| Crystal | Case | Functional | Remark | Result |
|---|---|---|---|---|
| otherwise H-covered Si(001) with a (2×1) reconstruction | reaction SiH2Cl* + H* → SiH2* + HCl(g) (elimination from an adsorbed fragment; the group's Cl leaves with the other site's H, and its Si atom bonds to that site) at neighbouring atoms of two dimers in one row (Si-SiH2Cl and Si-H), 2.36 nm² simulation cell | r²SCAN+rVV10 | - | R(Cl-H) in the transition-state geometry, new bond 1.89 Å; TS distance between the two Si atoms that become bonded 2.80 Å; d(Si–Cl) at the TS (bond cleaved) 2.77 Å; d(Si–H) at the TS (bond cleaved) 1.71 Å; lower bound on the magnitude of the imaginary frequency at the transition state 475 cm⁻¹ |
| otherwise clean Ge(001)-2×1 with an in-plane strain of −1.5% | reaction Cl* + H* → HCl(g) (recombinative desorption) at neighbouring atoms of two dimers in one row (Ge-Cl and Ge-H), 2.48 nm² simulation cell | r²SCAN+rVV10 | - | R(Cl-H) in the transition-state geometry, new bond 1.44 Å; d(Ge–H) at the TS (bond cleaved) 2.04 Å; d(Ge–Cl) at the TS (bond cleaved) 2.60 Å; lower bound on the magnitude of the imaginary frequency at the transition state 92 cm⁻¹ |
| otherwise clean silicon(001)-2×1 with one tin atom in the nearest like top site not bonded to the site | reaction Cl* + H* → HCl(g) (recombinative desorption) at neighbouring atoms of two dimers in one row (Si-Cl and Si-H), 2.36 nm² simulation cell | r²SCAN+rVV10 | the saddle may be that of another motion | R(Cl-H) in the transition-state geometry, new bond 1.29 Å; d(Si–H) at the TS (bond cleaved) 3.63 Å; d(Si–Cl) at the TS (bond cleaved) 2.78 Å; lower bound on the magnitude of the imaginary frequency at the transition state 226 cm⁻¹ |
| (001)-(2×1) surface of Ge0.875Sn0.125 strained to germanium (−1.9%), hydrogen-terminated away from the reaction site | reaction Cl* + H* → HCl(g) (recombinative desorption) at the two atoms of one dimer (Ge-Cl and Ge-H), 2.56 nm² simulation cell | r²SCAN+rVV10 | one random arrangement of the alloy | R(Cl-H) in the transition-state geometry, new bond 1.40 Å; d(Ge–H) at the TS (bond cleaved) 2.12 Å; d(Ge–Cl) at the TS (bond cleaved) 2.69 Å; lower bound on the magnitude of the imaginary frequency at the transition state 102 cm⁻¹ |